Mo(HBr)(NH2)Br2 adsorbed on Mo/N-terminated β-Mo2N(001) / rev-vdW-DF2 (remark: some starts fell apart, so it may be short-lived) / N-H bond length within the adsorbate 1.03 Å